Formula  Symmetry  Case  Functional  Calculated energy gap E_g of the framework with all Li atoms removed [eV]
NbNi3LiO6  C2, no. 5  element: Li  r2SCAN+U  0.93
Rh4GaLiO8  F-43m, no. 216  -  r²SCAN  0.00